First-principles data

## manganese platinum tin oxide MnPtSnO$_{6}$ [P4$_{2}$nm, tetragonal]
r2SCAN+U results
mean Bader basin volume (Mn): 6.9 Å³
mean Bader basin volume (Pt): 12.3 Å³
mean Bader basin volume (Sn): 9.6 Å³
mean Bader basin volume (O): 11.3 Å³